r2SCAN+rVV10 gives Ba₂Ge₂Se₅ [#62] (at a temperature of 300 K) an a-axis κph within one 100 nm crystallite of 0.78 W/mK, an intragranular κ_lat along the b axis (grain size 100 nm) of 0.73 W/mK and an intragranular κ_lat along the c axis (grain size 100 nm) of 0.74 W/mK.
r2SCAN+U predicts that MgCrF₄ [#15] (at a temperature of 600 K) has an a-axis κph within one 100 nm crystallite of 2.8 W/mK, an intragranular κ_lat along the b axis (grain size 100 nm) of 1.2 W/mK and an intragranular κ_lat along the c axis (grain size 100 nm) of 2.8 W/mK.
r2SCAN predicts that BiHfIrO₆ [#163] (at a temperature of 600 K) has an a-axis κph within one 100 nm crystallite of 1.2 W/mK, an intragranular κ_lat along the b axis (grain size 100 nm) of 1.2 W/mK and an intragranular κ_lat along the c axis (grain size 100 nm) of 1.2 W/mK.
r2SCAN+U+rVV10 gives RbCrCl₃ [#15] (at a temperature of 300 K) an a-axis κph within one 100 nm crystallite of 0.45 W/mK, an intragranular κ_lat along the b axis (grain size 100 nm) of 0.40 W/mK and an intragranular κ_lat along the c axis (grain size 100 nm) of 0.76 W/mK.
r2SCAN gives calcium orthoplumbate (Ca₂PbO₄) [#55] (at a temperature of 300 K) an a-axis κph within one 100 nm crystallite of 3.8 W/mK, an intragranular κ_lat along the b axis (grain size 100 nm) of 3.9 W/mK and an intragranular κ_lat along the c axis (grain size 100 nm) of 8.0 W/mK.
r2SCAN gives Mn₂Hf₃S₈ [#12] (at a temperature of 600 K) an a-axis κph within one 100 nm crystallite of 0.93 W/mK, an intragranular κ_lat along the b axis (grain size 100 nm) of 1.4 W/mK and an intragranular κ_lat along the c axis (grain size 100 nm) of 1.5 W/mK.
r2SCAN predicts that zircon-type terbium(III) arsenate (at a temperature of 600 K) has an a-axis κph within one 100 nm crystallite of 3.8 W/mK, an intragranular κ_lat along the b axis (grain size 100 nm) of 3.8 W/mK and an intragranular κ_lat along the c axis (grain size 100 nm) of 4.7 W/mK.
r2SCAN predicts that Gd₄GeO₈ [#62] (at a temperature of 600 K) has an a-axis κph within one 100 nm crystallite of 1.1 W/mK, an intragranular κ_lat along the b axis (grain size 100 nm) of 1.6 W/mK and an intragranular κ_lat along the c axis (grain size 100 nm) of 1.6 W/mK.
r2SCAN+rVV10 gives MnHfSe4 [P2/m] (at 300 K) an a-axis κph within one 100 nm crystallite of 3.0 W/mK, an intragranular κ_lat along the b axis (grain size 100 nm) of 5.9 W/mK and an intragranular κ_lat along the c axis (grain size 100 nm) of 0.59 W/mK.
r2SCAN gives Nd₃MnAlS₇ [#173] (at a temperature of 300 K) an a-axis κph within one 100 nm crystallite of 1.1 W/mK, an intragranular κ_lat along the b axis (grain size 100 nm) of 1.1 W/mK and an intragranular κ_lat along the c axis (grain size 100 nm) of 1.7 W/mK.
r2SCAN+U predicts that ZnMnP₂O₇ [#14] (at a temperature of 600 K) has an a-axis κph within one 100 nm crystallite of 1.9 W/mK, an intragranular κ_lat along the b axis (grain size 100 nm) of 1.7 W/mK and an intragranular κ_lat along the c axis (grain size 100 nm) of 1.7 W/mK.
r2SCAN gives Cu2(AsO4)Cl [P21/m] (at 600 K) an a-axis κph within one 100 nm crystallite of 1.1 W/mK, an intragranular κ_lat along the b axis (grain size 100 nm) of 1.5 W/mK and an intragranular κ_lat along the c axis (grain size 100 nm) of 1.9 W/mK.
r2SCAN+rVV10 predicts that AgCuIn₂Te₄ [#82] (at a temperature of 300 K) has an a-axis κph within one 100 nm crystallite of 1.6 W/mK, an intragranular κ_lat along the b axis (grain size 100 nm) of 1.6 W/mK and an intragranular κ_lat along the c axis (grain size 100 nm) of 1.4 W/mK.
r2SCAN predicts that LaAlSe₂ [#6] (at a temperature of 600 K) has an a-axis κph within one 100 nm crystallite of 2.0 W/mK, an intragranular κ_lat along the b axis (grain size 100 nm) of 2.7 W/mK and an intragranular κ_lat along the c axis (grain size 100 nm) of 2.1 W/mK.
r2SCAN predicts that AgMg₂GaS₄ [#121] (at a temperature of 600 K) has an a-axis κph within one 100 nm crystallite of 1.3 W/mK, an intragranular κ_lat along the b axis (grain size 100 nm) of 1.3 W/mK and an intragranular κ_lat along the c axis (grain size 100 nm) of 1.1 W/mK.
r2SCAN gives zircon-type terbium orthophosphate (at a temperature of 600 K) an a-axis κph within one 100 nm crystallite of 5.0 W/mK, an intragranular κ_lat along the b axis (grain size 100 nm) of 5.0 W/mK and an intragranular κ_lat along the c axis (grain size 100 nm) of 6.1 W/mK.
r2SCAN+rVV10 predicts that CdGaSbTe [#160] (at a temperature of 300 K) has an a-axis κph within one 100 nm crystallite of 4.3 W/mK, an intragranular κ_lat along the b axis (grain size 100 nm) of 4.3 W/mK and an intragranular κ_lat along the c axis (grain size 100 nm) of 3.0 W/mK.
r2SCAN predicts that MgBe₂P₂ [#164] (at a temperature of 600 K) has an a-axis κph within one 100 nm crystallite of 5.6 W/mK, an intragranular κ_lat along the b axis (grain size 100 nm) of 5.6 W/mK and an intragranular κ_lat along the c axis (grain size 100 nm) of 4.0 W/mK.
r2SCAN+rVV10 gives RhSb₃S₈ [#166] (at a temperature of 300 K) (remark: metallic, and in good metals electrons carry most of the heat; the lattice part leaves out scattering by electrons, so may be too high) an a-axis κph within one 100 nm crystallite of 5.3 W/mK, an intragranular κ_lat along the b axis (grain size 100 nm) of 5.3 W/mK and an intragranular κ_lat along the c axis (grain size 100 nm) of 0.80 W/mK.
r2SCAN gives CaGeWO₆ [#163] (at a temperature of 300 K) an a-axis κph within one 100 nm crystallite of 4.3 W/mK, an intragranular κ_lat along the b axis (grain size 100 nm) of 4.3 W/mK and an intragranular κ_lat along the c axis (grain size 100 nm) of 2.1 W/mK.
r2SCAN predicts that Sr₃Rh₂O₆ [#167] (at a temperature of 300 K) has an a-axis κph within one 100 nm crystallite of 2.8 W/mK, an intragranular κ_lat along the b axis (grain size 100 nm) of 2.8 W/mK and an intragranular κ_lat along the c axis (grain size 100 nm) of 5.6 W/mK.
r2SCAN+U predicts that Mg₂MoO₄ [#91] (at a temperature of 300 K) has an a-axis κph within one 100 nm crystallite of 7.7 W/mK, an intragranular κ_lat along the b axis (grain size 100 nm) of 7.7 W/mK and an intragranular κ_lat along the c axis (grain size 100 nm) of 7.4 W/mK.
r2SCAN gives Sr3Zn2P4 [C2/m] (at 600 K) an a-axis κph within one 100 nm crystallite of 1.2 W/mK, an intragranular κ_lat along the b axis (grain size 100 nm) of 1.7 W/mK and an intragranular κ_lat along the c axis (grain size 100 nm) of 1.1 W/mK.
r2SCAN+rVV10 gives Rb2TlBi [P21/m] (at 300 K) an a-axis κph within one 100 nm crystallite of 0.33 W/mK, an intragranular κ_lat along the b axis (grain size 100 nm) of 0.68 W/mK and an intragranular κ_lat along the c axis (grain size 100 nm) of 0.32 W/mK.